cubic Sr2Au (Fm-3m)
functional: GGA-PBEsol
density of states within about 0.2 eV of the Fermi level: 1.016 states/eV per atom
mean Fermi velocity: 3.714 10⁵ m/s
shear modulus (Hill average): 6.28 GPa
Young's modulus (Hill average): 17.47 GPa
elastic constant C11: 54.81 GPa
elastic constant C12: 12.57 GPa

AgPt7Ge2 (Cm)
functional: r²SCAN
remark: doubtful
density of states within about 0.2 eV of the Fermi level: 0.475 states/eV per atom

orthorhombic Pt2PdGe (Fmmm)
functional: r²SCAN
remark: doubtful: the average over energy may be far from the value at the Fermi level itself, and can even change the other way
density of states within about 0.2 eV of the Fermi level: 0.202 states/eV per atom

tetragonal ZrTiZn (P4/nmm), cell parameters taken from ZrTiCu
functional: WC
density of states within about 0.2 eV of the Fermi level: 1.112 states/eV per atom